DFT (r2SCAN) predicts that CaPtZn2 in Cmcm has a bulk modulus of 58 GPa.
r²SCAN+U gives Ruddlesden–Popper Sr4Cr3O10 a formation energy of -2.7 eV/atom.